formula & symmetry & system & theory & result \\
\hline
La$_{2}$PdGe & P2$_{1}$/m, monoclinic & - & r²SCAN & atomic volume 27.0 Å³/atom \\
Cu$_{2}$MgIn$_{2}$S$_{5}$ & C222$_{1}$, orthorhombic & - & r²SCAN+rVV10, harmonic & lowest Γ-point optical phonon frequency (r2SCAN, negative if imaginary) 50 cm^-1; r2SCAN maximum zone-center phonon frequency without the nonanalytic correction 391 cm^-1; softest cell-doubling zone-boundary phonon in r2SCAN (imaginary frequencies given as negative) 30 cm^-1; softest unstable phonon frequency calculated with the r2SCAN functional (negative, or 0 if there is none) 0 cm^-1; ω$_{max}$ (r2SCAN) 413 cm^-1; mean vibrational frequency from the r²SCAN functional 205 cm^-1 \\
Cr5B6 & Cmmm & (111) surface & r²SCAN & surface energy σ 2.67 J/m^2 \\
ScHf$_{3}$Si$_{4}$ & Pmm2, orthorhombic & - & r²SCAN & atomic volume 17.1 Å³/atom \\